Simulation summary

Q: What does DFT-r2SCAN give for orthorhombic MoHfSi (Pnma)?
A: The V/N is 16.4 Å³ per atom.

Task: estimate the r2SCAN+rVV10 result for cubic ordered Ga0.25Al0.75Sb (P-43m).
Answer: ρ 4.56 g/cm^3, formation energy with respect to competing phases 2 meV per atom and crystal binding energy relative to isolated atoms 3.41 eV atom⁻¹

Q: What does DFT-r2SCAN give for tetragonal Sn4Pd15Y(115) surface (P4/mmm)?
A: The surface energy is 1.31 J/m^2.

Task: estimate the DFT-r2SCAN result for Ni2Sb3 (R-3c).
Answer: E_form -0.18 eV atom⁻¹

Q: What does DFT-HSE06 give for orthorhombic Al5P3Se3 (Pmm2)?
A: The calculated E_g^dir is 1.72 eV.

Task: estimate the AFQMC on cohesion (with the RPA's size correction) result for cubic VCsN2 (Fd-3m).
Answer: AFQMC atomization energy per atom 4.66 eV atom⁻¹ and correlation fraction of the cohesive energy (E_coh^corr/E_coh) 78 %

Task: estimate the DFT-r2SCAN result for hexagonal InCuCe(30-31) surface (P-62m).
Answer: surface energy 1.11 J/m^2

Task: estimate the r2SCANh result for orthorhombic ordered Sn0.5Ge0.5O2 (Cmmm).
Answer: net spin moment 0.00 μ_B/atom